Computed values

crystal  space group  theory  RPA formation energy per N atom [eV]
monoclinic Li9BN4  No. 10  derived from the RPA on formation and cohesion (on PBEsol's orbitals)  -2.09